Calculated properties

r²SCAN on r²SCAN+rVV10 geometries gives Mo-site-doped 2H-MoTe2 (P63/mmc) with an atomic ratio Zr/(Mo + Zr) of 4.17% (5.4×10²⁰ cm⁻³) (bulk layered crystal, periodic neutral dopants, undoped r2SCAN+rVV10 lattice, site symmetry mm2, no SOC) (remark: not checked against measurements; another form is close in energy, and other methods may prefer it; its carriers are neither clearly free nor bound; the valence band edge is ill-defined) a computed ⟨E⟩ − Ev of the majority-spin impurity band in the bandgap of 0.80 eV, a computed E_bottom(in-gap impurity band, majority spin) − EV of 0.63 eV, a computed upper limit of the majority-spin band of impurity gap states above the valence-band maximum (VBM) of 0.90 eV, an electron occupancy of the in-gap impurity band in the majority-spin channel of 0.0 %, a projection of the spin-up (majority) in-gap impurity band onto the Zr atom of 1 % and a projection of the spin-up (majority) in-gap impurity band onto the atoms adjacent to Zr of 5 %.
r2SCAN predicts that Nb dopant on the Si sublattice at the C core of the 90° Shockley partial on the basal plane in SiC [#186] (4H polytype, Burgers vector 1/3⟨1-100⟩, line along ⟨11-20⟩, glide plane (0001), core structure: glide set, with the double-period reconstruction, one defect per 12.3 Å of line) (remark: an electronic state is unsure) has a shortest interatomic distance from Nb in the bulk crystal (charge state +1) of 2.02 Å and a Lowdin charge of Nb, bulk defect in charge state +1 of 1.23 e.
PBE0-D3(BJ)/SMD//B3LYP-D4 predicts that the aqueous cleavage of the Si-H bond of Si(SiH3)3-H (a cluster model of silicon) by F⁻ (6 further explicit waters, etchant at 1 mol/L, an alternative to the lowest path found, direct path with no adduct) (remark: this method missed its lab check) has a maximum Gibbs energy rise from the reactants or any minimum to a later transition state at 25 °C of 124.5 kJ/mol.
r2SCAN predicts that a Zn atom (bonded to 4 O; 2.64 Å from the defect) at interstitial H (charge +1; as a hydroxyl; nearest metals Zn at 2.4 Å, Zn at 2.5 Å, Zn at 2.5 Å, In at 2.6 Å and Zn at 2.6 Å) in amorphous indium zinc oxide with an atomic In:Zn ratio of 1:2 (remark: not checked against measurements; a learned potential made the glass; without the cell's charged background, about 0.2 eV higher per unit of positive charge; with the core hole its sign may differ) has a Zn 1s binding energy shift without final-state effects, relative to the Zn average in the defect-free film of 0.02 eV and an initial-state ΔBE(Zn 1s) vs. the same atom without the defect of 0.12 eV.